## ordered Hf0.5Zr0.5O2 (Pc), Hf vacancy (V_Hf), spin magnetic moments of 0 and 1 μB in charge states 0 and -1, respectively
DFT (r2SCAN) results
remark: the same atoms are lower as another defect; a lower electronic state was found; such energies were too low in their lab check
vertical emission energy if radiative (electron capture at charge 0): 0.09 eV

## gaseous C2H4, name: ethylene
binary-encounter-Bethe (BEB) theory on G0W0 levels//ωB97X-D3(BJ) results
remark: not checked against measurements
total electron-impact ionization cross section at 100 eV: 5.33 Å²
total electron-impact ionization cross section at 200 eV: 4.19 Å²
total electron-impact ionization cross section at 500 eV: 2.43 Å²
total electron-impact ionization cross section at 1000 eV: 1.47 Å²

## initially bare α-MoO3(010), after adsorbing 7.0 HF per nm², reaction HF(g) → HF(surface, split or whole), 1.29 nm² cell
rev-vdW-DF2//r2SCAN+rVV10 results
remark: not checked against measurements; a rebuilt layer, which a real surface needn't reach; the slab may be too thin
mean reaction energy (from zero up to this coverage): -0.51 eV
mean reaction energy (from 5.4 per nm² up to this coverage): -0.55 eV

## non-crystalline In–Ga–Zn oxide with [In]:[Ga]:[Zn] = 2:1:3, Ga atom (with a share of the trapped electrons; neighbours O at 1.87, 1.88 and 1.92 Å; nearest metal Zn at 2.39 Å; 3.56 Å from the defect) at an O vacancy holding one H (charge -1; as H on metal; the missing O was bonded to 1 In and 3 Zn; nearest metals Zn at 2.0 Å, Zn at 2.2 Å, In at 2.2 Å, Zn at 2.4 Å and Zn at 3.2 Å)
r2SCAN ΔSCF results
remark: not checked against measurements; a learned potential made the glass; it may ionize in a larger cell; metals trap two of the electrons, and in HSE06 such forms are almost never as stable as charge +1; without the cell's charged background, about 0.2 eV higher per unit of positive charge
core-level Ga 2p binding-energy shift (relative to its element's mean in the defect-free film): -0.65 eV

## second transition state in the aqueous cleavage of the In-O bond of In(OH)2(H2O)-OZn(OH)(H2O)2 (a cluster model of an oxide of In, Ga, Zn or Sn, such as IGZO or ITO) by HCl, 3 further explicit waters, etchant at 1 mol/L, its parts already together, a path on which the metal first binds the new group; at this point: In-O breaks
B3LYP-D4/C-PCM results
In-O distance (bond to the leaving group): 2.978 Å
magnitude of the imaginary frequency: 95 cm-1

## monoclinic hafnium(IV) oxide, Sr at the Hf position neighboring W at the Hf position (Sr_Hf–W_Hf), charge -1, spin 1/2, about C1 symmetry, nucleus: O with 1 W at 1.91 Å, 1 Hf at 2.07 Å and 1 Sr at 2.46 Å, 1.91 Å from the atom with the most spin
hybrid DFT (HSE06) results
isotropic ¹⁷O hyperfine coupling a: 0.30 MHz
axial ¹⁷O hyperfine coupling b (A∥ = a + 2b): -10.9 MHz
net spin on the atom (in its Voronoi cell): 0.067 electrons
net p spin on the atom (in its PAW sphere): 0.032 electrons

## interstitial H in amorphous In-Sn-Zn-O with an In:Sn:Zn atomic ratio of 3:1:2, total charge -1, r(H–In)₁ = 1.83 Å, r(H–In)₂ = 1.88 Å, r(H···O) = 2.45 Å to the nearest O
DFT (r2SCAN) results
remark: a learned potential made the glass; this method's wavenumbers just missed their lab check
highest harmonic wavenumber of H: 1543 cm-1
Bader charge of H: -0.40 e

## surface step Al(CH3)2Cl(ads) → Al(CH3)Cl(ads) + CH3(ads) on Al/Co-terminated CoAl(110) with a preadsorbed CO coverage of 6.6 nm⁻², surface cell area 0.91 nm²
rev-vdW-DF2 results
remark: the saddle has no imaginary mode on a rigid slab; the layer rearranges into a higher form than its reference, and a lower one may exist
Al-C distance in the transition state (breaking bond): 2.30 Å
net Bader charge on the adsorbate in the transition state: 0.17 e
zero-point correction to the forward barrier: 0.02 eV

## beta-Si3N4 (0001) surface bearing 6.0 NH2 and 6.0 NH per nm², etch step (*N)2(*NH)SiF + HF(g) + H2O(g) → (*N)(*NH)SiF2 + *NH + H2O(g) (HF breaking the Si-N back bond (to *N), with H2O as the proton's relay), 1.50 nm² surface cell
ωB97M-V//r2SCAN+rVV10 results
remark: not checked against measurements; a better way to the gas may need less
desorption energy of the gaseous product: 0.44 eV

## Pd2Si (dipalladium silicide) (P-62m), Fe2P-type phase, stretched in the [10-10] direction under uniaxial stress conditions
DFT (r2SCAN) results
remark: past the first instability in r2SCAN
volume change (at 5% tensile strain): 0.9 %
volume change (at 7.5% tensile strain): 1.2 %
volume change (at 10% tensile strain): 1.6 %
volume change (at 12.5% tensile strain): 1.6 %
volume change (at 15% tensile strain): 1.8 %
volume change (at 17.5% tensile strain): 2.4 %

## bare Si(100), with buckled dimers (p(2×2)), band of the symmetric Si-C stretch of CH3 bonded to Si (one mode per cell) at the reacting site after the step SiMe3Cl → SiMe3* + Cl*, 1.2 nm² cell
DFT (PBEsol) results
remark: not checked against measurements; the product may have lower forms
infrared intensity (per cell, field normal to the surface): 3.5 km/mol

## monoclinic HfO2(001) film on an amorphous SiO2 substrate, Si atom (bonded to 3 O at 1.62 to 1.68 Å and 1 Si at 2.60 Å; 1.4 Å from the defect's centre; 3.2 Å into the amorphous SiO2 from the interface) at an O vacancy (charge 0; 3.4 Å into the amorphous SiO2 from the interface) in a stack
HSE06 ΔSCF results
remark: atoms' shifts narrowly missed their lab check; one small model of the interface; the frozen core made Si's shifts 12% too large in test molecules
core-level Si 2p binding-energy shift (relative to the mean line inside the amorphous SiO2 without the defect): -0.36 eV

## amorphous GeSe2 network, one He atom, at the minimum-energy site of one simulation cell, centre 3.35 Å from the closest atom of the guest-free glass, closest contact He···Se = 3.37 Å
r2SCAN+rVV10 results
remark: not checked against measurements; a learned potential made the glass
solution energy (from the free gas, negative if bound): -0.02 eV
zero-point correction to the solution energy: 0.02 eV

## Ta3B4 (Immm)
RPBE + Boltzmann transport results
remark: the same calculation in r2SCAN missed its lab check
phonon-limited resistivity at 373 K (along a): 11.4 μΩ cm
phonon-limited resistivity at 373 K (along b): 14.8 μΩ cm
phonon-limited resistivity at 373 K (along c): 16.4 μΩ cm
phonon-limited resistivity at 373 K (averaged over directions): 13.9 μΩ cm

## alpha-cristobalite SiO2 (101) surface carrying 4.9 × 10¹⁴ single silanols/cm², band of the bend of OH bonded to Si (mixed with the Si-O stretch of OH bonded to Si; motion of the slab's own bonds; 2 modes per cell) at the reacting site before the step O-H* + SiMe3(NC4H8) → O-SiMe2(NC4H8)* + CH4, cell area 1.6 nm²
DFT (PBEsol) results
remark: not checked against measurements; rough, from few k-points
infrared intensity (per cell, summed over both in-plane directions): 230 km/mol

## the reaction SiHN(C(CH3)(NCH3))(CH3)* → Me-amd* + SiH* on Co/Si-terminated CoSi2(110), Me-amd: N,N'-dimethylacetamidinate
harmonic transition-state theory on optB88-vdW//rev-vdW-DF2 results
remark: the same calculation in rev-vdW-DF2 missed its lab check on barriers; the barrier may be too low, as DFT didn't follow the whole path; an earlier saddle may be higher
log10 of the forward rate constant in s⁻¹ (200 °C): 8.3
log10 of the forward rate constant in s⁻¹ (300 °C): 9.2
log10 of the forward rate constant in s⁻¹ (400 °C): 9.9
log10 of the backward rate constant in s⁻¹ (300 °C, per site at unit coverages): 4.7